{"formula": "ScIn2GaO6", "sg": "R3", "xc": "DFT (PBEsol)", "excess enthalpy over a mechanical mixture of R3 ScIn3O6 and R3 ScGa3O6 [meV per atom]": 15.17}